compound  symmetry  system  theory  remark  result  experiment
SrBa3S4  #166  cell parameters taken from SrPb3S4  r²SCAN  -  mean distance to the nearest neighbour 2.985 Å; mean distance from the Ba site to its 6 nearest neighbours 3.031 Å  -
MgMo2Rh3  #123  -  HSE  -  density of states within about 0.2 eV of the Fermi level 0.467 states/eV per atom  -
HfRhPtMg  I-4m2  -  r²SCAN  -  resistivity from phonons at 300 K (in the basal plane) 27.89 μΩ cm; resistivity from phonons at 300 K (along c) 4.248 μΩ cm; electron-phonon coupling constant λ 0.188; electrons' mean free path at 300 K 15.60 nm  -
ZnCd5S4Te2  P1  -  Stillinger-Weber (force field)  -  transverse speed of sound in a polycrystal 2.467 km/s; elastic Debye temperature 273.6 K  -
Nb2Cu  #140  -  HSE12  -  density of states within about 0.2 eV of the Fermi level 0.494 states/eV per atom  -
MgLu2TiO6  #148  -  r²SCAN  -  lowest optical phonon at the zone centre (negative if imaginary) 104.2 cm⁻¹  -
ZnGaSnSb3  #44  -  v2-sregTM  doubtful  density of states within about 0.4 eV of the Fermi level 0.081 states/eV per atom  -
CdSe  Fm-3m  -1% biaxial strain in the (001) plane  HSE  doubtful  computed band gap 0.5 eV  unstrained CdSe (P63mc): band gap = 1.7 eV (300 K)
Y2MoWO8  C2  -  OFR2  -  density of states within about 0.4 eV of the Fermi level 0.276 states/eV per atom; spin polarisation near the Fermi level 40.23 %; largest spin moment on one atom 1.391 μB  -
Mg2CdZnSe4  P-42m  -  PBEsol+U  -  lowest optical phonon at the zone centre (negative if imaginary) 51.24 cm⁻¹; mean electronic relative permittivity 5.938; long-wavelength refractive index (mean over directions) 2.437; birefringence (extraordinary less ordinary index) -0.031  -
ScNi5  #216  -  HSE  -  lowest optical phonon at the zone centre (negative if imaginary) 121.5 cm⁻¹  -
Rb4PdPtH4  Cmmm  on the lattice of Cs4PdPtH4  r2SCAN+SOC  -  computed smallest direct gap 1.154 eV  -
SrCaMg4Si2Sn2  Amm2  on the lattice of SrCaMg4Ga2Sn2  HSE  -  density of states within about 0.2 eV of the Fermi level 0.274 states/eV per atom  -
FeCo2Mg4  I4/mmm  -  MACE-MPA-0 (machine-learned potential)  -  bulk modulus 66 GPa  -
ZrTi2MoGe2  #99  -  PET-OMat-S (machine-learned potential)  -  shear modulus (Hill average) 55.57 GPa; Young's modulus (Hill average) 147.0 GPa; elastic constant C11 167.7 GPa; elastic constant C12 118.7 GPa; elastic constant C13 108.7 GPa; elastic constant C33 252.7 GPa  -
rutile SnO2  -  -  PET-OMat-S (machine-learned potential)  without LO-TO splitting  highest zone-center phonon frequency 704 cm-1  highest zone-centre phonon = 782 cm⁻¹ (rutile, single crystal, B2g)
SiC  #187  +0.5% strain applied along the [11-20] axis  rev-vdW-DF2  -  energy relative to the unstrained cell 0.489 meV/atom; uniaxial stress, positive in tension 2.299 GPa  -
Cu3Sn  #194  biaxial ε_∥ = +3%, (11-20) plane  r²SCAN  -  strain normal to the (11-20) plane -3.366 %  -
Hf4Al2CF  #164  -  GGA-PBEsol  -  density of states within about 0.2 eV of the Fermi level 0.431 states/eV per atom; shear modulus (Hill average) 67.07 GPa; Young's modulus (Hill average) 170.1 GPa; elastic constant C11 239.8 GPa; elastic constant C12 64.53 GPa; elastic constant C13 87.65 GPa  -
MgCdZnO3  P3m1  -1.5% biaxial strain in the (0001) plane  GGA-PBEsol  -  volume 13 Å³/atom  -
WRu2Zn  #225  under 10 GPa  r2SCAN-L  -  volume 14 Å³/atom  -
Hg4SSe2Te  #160  -  PBEsol+D3(BJ)  -  volume 29 Å³/atom  -
Ge6SiC  #6  -  optB86b-vdW  -  density of states within about 0.4 eV of the Fermi level 0.154 states/eV per atom  -
SrBa2Br5Cl  #8  -  PET-OMAD-S (machine-learned potential)  -  volume 35 Å³/atom  -